Task: estimate the DFT-HSE06 result for CsRbCdSn [P2_1/m, no. 11].
Answer: theoretical lowest direct bandgap 0.62 eV, theoretical energy gap including spin-orbit interaction 0.59 eV and theoretical direct gap E_g,dir with spin-orbit coupling included 0.62 eV

Q: What does DFT-r2SCAN give for A15 Cr3Ge?
A: The elastic shear modulus is 105 GPa, the Young's modulus E is 214 GPa, the Poisson's ratio σ is 0.02, the crystallographic density D_x is 7.43 g cm⁻³, the bulk modulus is 73.8 GPa and the universal anisotropy factor A_U is 0.02.
As measured, it has a density of 7.68 g/cm³ (cubic, theoretical).

Q: What does r²SCAN+rVV10 give for NpP2S6 [P4_2/m, no. 84]?
A: The hole effective mass in the ab plane is 2.8 m₀ and the m_h* along c is 3.7 m₀.

Q: What does DFT-r2SCAN give for Na2VO2(PO4) [P21/c]?
A: The elastic shear modulus is 14.9 GPa, the Young's modulus E is 38.0 GPa, the Poisson's ratio σ is 0.28, the crystallographic density D_x is 2.76 g cm⁻³, the bulk modulus is 26.8 GPa and the universal anisotropy factor A_U is 0.66.

Q: What does r²SCAN+U+rVV10 give for MnH2Br4 [P-1, no. 2]?
A: The theoretical lowest direct bandgap is 3.58 eV.

Task: estimate the DFT-r2SCAN result for Ti2Se3 [P-31c].
Answer: electron occupation of the 3d subshell per titanium atom 2.8, E_F-referenced center of mass of the occupied Ti 3d partial DOS -2.75 eV, electron occupation of the 4p subshell per selenium atom 4.6 and E_F-referenced center of mass of the occupied Se 4p partial DOS -3.86 eV

Task: estimate the DFT-r2SCAN result for Ca3Ag3Al8 [Immm].
Answer: heat of formation -0.29 eV/atom

Task: estimate the DFT-r2SCAN result for Tb4PdGa12 [Im-3m].
Answer: electron occupation of the 5d subshell per terbium atom 2.4, E_F-referenced center of mass of the occupied Tb 5d partial DOS -2.77 eV, electron occupation of the 4d subshell per palladium atom 9.2, E_F-referenced center of mass of the occupied Pd 4d partial DOS -3.92 eV, electron occupation of the 4s subshell per gallium atom 1.1 and E_F-referenced center of mass of the occupied Ga 4s partial DOS -6.41 eV

Task: estimate the DFT-r2SCAN result for Sr4GeP [P4/mmm, no. 123].
Answer: ⟨q_Bader⟩(Sr) 1.28 e, ⟨q_Bader⟩(Ge) -2.77 e and ⟨q_Bader⟩(P) -2.33 e

Task: estimate the r²SCAN+rVV10 result for alpha-TiNI [Pmmn, no. 59].
Answer: magnitude of C_Q(N) 0.361 MHz, position of the highest-frequency peak in the nitrogen NQR spectrum 0.327 MHz, electric field gradient V_zz at I -23.7 ×10²¹ V/m², quadrupole asymmetry parameter for iodine 0.03, magnitude of C_Q(I) 394 MHz and position of the highest-frequency peak in the iodine NQR spectrum 118 MHz

Task: estimate the DFT-r2SCAN result for Li4DyY3S8 [R-3m].
Answer: distance to the convex hull 0.0 meV per atom and crystallographic density D_x 3.63 g cm⁻³

Task: estimate the r²SCAN shifted to the HSE06 gap result for K2NaNbOF5 [I4mm].
Answer: long-wavelength refractive index 1.51, ε_∞ 2.28, n(589 nm) 1.52, double refraction at long wavelengths 0.110, refractive-index anisotropy at 589 nm 0.117 and Abbe number V_d 63

Q: What does DFT-r2SCAN give for Ba3Au2Sn7 [Cmmm, no. 65]?
A: The worst-axis ρ_0λ is 57.7 ×10⁻¹⁶ Ω m².

Q: What does r²SCAN+U give for YAg3Co4O12 [Im-3, no. 204]?
A: The bulk/shear modulus ratio is 1.80, the v_l is 7.48 km/s, the shear sound velocity is 4.23 km/s, the average speed of sound is 4.70 km/s, the Debye temperature θ_D is 658 K and the minimum lattice thermal conductivity is 2.0 W/(m·K).

Q: What does r²SCAN + SOC give for RbSb(SO4)F2 [Pna21]?
A: The r2SCAN+SOC band gap is 5.25 eV.

Task: estimate the DFT-r2SCAN result for Ba3CaAu [Pm-3m, no. 221].
Answer: electron occupation of the 5p subshell per barium atom 6.0, E_F-referenced center of mass of the occupied Ba 5p partial DOS -14.69 eV, electron occupation of the 5d subshell per gold atom 9.8 and E_F-referenced center of mass of the occupied Au 5d partial DOS -5.17 eV

Q: What does r²SCAN shifted to the HSE06 gap give for KGeVS3 [P2_1/m, no. 11]?
A: The n (λ = 589 nm, E at 27° to c) is 2.50, the index of refraction at 50° to the a-axis for a wavelength of 589 nm is 3.35 and the n (E ∥ b, λ = 589 nm) is 3.30.

Q: What does DFT-r2SCAN give for ZnPtF6 [P-31c]?
A: The bulk/shear modulus ratio is 1.85, the v_l is 3.73 km/s, the shear sound velocity is 2.09 km/s, the average speed of sound is 2.33 km/s, the Debye temperature θ_D is 302 K and the minimum lattice thermal conductivity is 0.83 W/(m·K).

Task: estimate the r²SCAN+rVV10 result for Tl2SeOF4 [Cmcm, no. 63].
Answer: electron effective mass m* 0.50 m₀

Task: estimate the r²SCAN+U+rVV10 result for Tl3VBr7 [C2, no. 5].
Answer: Tl 6s PDOS at E_F (states/eV/Tl atom) 0.12, Tl 6p PDOS at E_F (states/eV/Tl atom) 0.011, V 3d PDOS at E_F (states/eV/V atom) 0.092 and Br 4p PDOS at E_F (states/eV/Br atom) 0.10

Task: estimate the r²SCAN+rVV10 result for C8H8HoNO9 [P-1, no. 2].
Answer: mean Bader atomic volume of nitrogen 13.4 Å³, mean Bader atomic volume of hydrogen 3.5 Å³, mean Bader atomic volume of holmium 12.5 Å³, mean Bader atomic volume of carbon 7.8 Å³ and mean Bader atomic volume of oxygen 16.1 Å³

Task: estimate the DFT-r2SCAN result for BaPt(AsO4)2 [P-3, no. 147].
Answer: hole effective mass in the ab plane 9.0 m₀ and m_h* along c 3.3 m₀

Task: estimate the DFT-r2SCAN result for LiBC [P6_3/mmc, no. 194].
Answer: C11 671 GPa, C12 88.9 GPa, C13 -6.6 GPa, C33 203 GPa and C44 56.7 GPa

Q: What does r²SCAN+rVV10 shifted to the HSE06 gap give for CsTlTe [C2/m, no. 12]?
A: The n (λ = 589 nm, E at 37° to c) is 2.80, the n (E ∥ b, λ = 589 nm) is 3.12 and the index of refraction at 20° to the a-axis for a wavelength of 589 nm is 3.23.